Computed values

compound	symmetry	method	remark	Hill-averaged Young's modulus [GPa]
NiPdSi	P-62m	PBEsol	doubtful	121.1